crystal & symmetry & system & method & nearest-neighbour distance d_NN of Ba (neighbour: O), charge +1 [Å] & Ba dopant offset from the lattice site at q = +1 [Å] & nearest-neighbour distance d_NN of Ba (neighbour: O), charge -1 [Å] & Ba dopant offset from the lattice site at q = -1 [Å] & nearest-neighbour distance d_NN of Ba (neighbour: O), charge -3 [Å] & Ba dopant offset from the lattice site at q = -3 [Å] \\
\hline
Aurivillius-phase SrBi2Ta2O9 & Cmc21 & Ba on Ta's site & HSE06 & 2.45 & 1.15 & 2.40 & 1.04 & 2.39 & 0.62 \\